Computed values

amorphous InGaZnO4 (cooled at 270 K/ps), O atom (bonded to 1 Ga and 2 Zn at 1.78 to 1.92 Å), defect-free, quenched sample 1 / r2SCAN with semicore states (remark: such values missed their lab check; a learned potential made the glass) / C_Q (e²qQ/h) of ¹⁷O -4.96 MHz